{"compound": "trigonal SrZn2As2 (10-11)/orthorhombic dicalcium silicate (100)", "method": "r2SCAN+rVV10 with HSE06 band edges", "valence offset (film less substrate) [eV]": 3.61, "conduction offset (film less substrate) [eV]": -1.23}
{"compound": "tetragonal silver aluminum selenide (101)/tetragonal silver indium sulfide (101)", "method": "r2SCAN+rVV10 with HSE06 band edges", "remark": "not checked against measurements", "valence offset (film less substrate) [eV]": 0.05, "conduction offset (film less substrate) [eV]": 0.91}
{"compound": "Pmn21 Te2SO7(010) on F-43m HfPdSn(100)", "method": "r2SCAN+rVV10 with HSE06 band edges", "valence offset (film less substrate) [eV]": -2.86, "conduction offset (film less substrate) [eV]": 1.39}
{"compound": "cubic gallium antimonide (100)/tetragonal Cu2ZnSiTe4 (001)", "method": "r2SCAN+rVV10 with HSE06 band edges", "valence offset (film less substrate) [eV]": 0.94, "conduction offset (film less substrate) [eV]": 0.67}
{"compound": "tetragonal Si3Ge (112) [diamond structure (110)]/cubic gallium phosphide (110)", "method": "r2SCAN+rVV10", "remark": "not checked against measurements", "valence offset (film less substrate) [eV]": 0.63, "conduction offset (film less substrate) [eV]": -0.69}
{"compound": "tetragonal bismuth oxybromide (001)/β-SiB3 (110)", "method": "r2SCAN+rVV10 with HSE06 band edges", "valence offset (film less substrate) [eV]": -2.26}
{"compound": "orthorhombic strontium hydride (001)/hexagonal silicon nitride (0001)", "method": "r2SCAN+rVV10 with HSE06 band edges", "valence offset (film less substrate) [eV]": -0.67, "conduction offset (film less substrate) [eV]": -2.25}
{"compound": "I-42d CuInS2(110) on I-42d ZnGeP2(110)", "method": "r2SCAN+rVV10 with dielectric-dependent hybrid r2SCAN band edges", "remark": "not checked against measurements", "valence offset (film less substrate) [eV]": -0.11, "conduction offset (film less substrate) [eV]": -0.83}